Calculated properties

Cu3Co4Si [I4/mmm] / PET-OMat-S (machine-learned potential) / formation energy per atom: 0.0 eV/atom
Ca2HfNb3Ir4 [C222], at p = 6 GPa / DFT (r2SCAN) / cell volume per atom: 20 Å³ per atom